Computed values

compound & case & functional & remark & result \\
\hline
unsupported (101) nanosheet comprising 12 cationic layers of m-HfO2 (P21/c) & bare & one-shot HSE06 on r2SCAN+rVV10 orbitals and geometries & this method missed its lab check; the k-mesh can miss a band edge & ionization energy (IE) from the bulk VBM to the mean vacuum level of the two faces 7.00 eV \\
a free-standing (011) film of 8 cation layers cut from polar orthorhombic (Pca21) ZrO2 & polar axis c, with 1 × (F⁻ added on the positive face and H⁺ added on the negative face) per 38 Å² cell & one-shot HSE06 on r2SCAN+rVV10 orbitals and geometries & not checked against measurements; sensitive to the arrangement of H; the k-mesh can miss a band edge & ionization energy at the positive polar face 8.91 eV; ionization energy of the negative polar surface 6.53 eV; electron affinity (EA) on the face with positive polarisation charge 3.90 eV; depth of the conduction band minimum below the vacuum level of the negative polar face 1.52 eV; calculated bandgap energy (counting any surface states) 5.01 eV \\
freestanding (100)-oriented nonpolar Pbcn Hf0.5Zr0.5O2 thin film with a thickness of 6 cation layers & indexed on a 4.9 × 5.7 × 5.2 Å cell, Hf and Zr in alternate planes, bare & r2SCAN+rVV10 & not checked against measurements; the k-mesh can miss a band edge & ionization energy averaged over both surfaces 7.59 eV; depth of the conduction band minimum below the vacuum level, averaged over both faces 3.02 eV; calculated bandgap energy (counting any surface states) 4.57 eV \\